Computed values

The (010) facet of orthorhombic NiPtSi2 (#26) (film 11.6 angstroms in thickness) was studied in DFT (PBE) (remark: doubtful: it includes the strain energy of another functional's geometry), where its surface energy σ equals 1.96 J/m2.